Simulation summary

cubic cobalt monoaluminide in Pm-3m, cubic, fluorine trapped by the cobalt vacancy, F next to 1 Co and 4 Al by DFT (r2SCAN) (remark: run without spin, though r2SCAN would give the crystal moments) → closest F-Co contact 2.03 Å, closest F-Al contact 2.09 Å, distance from F to the nearest ideal Co lattice site (vacant) 0.95 Å
cubic cobalt metal in Fm-3m, cubic, F at an interstitial site (F_i), ferromagnetic, most stable site, F next to 4 Co by RPBE → closest F-Co contact 1.92 Å, d(F–nearest ideal Co site) 1.54 Å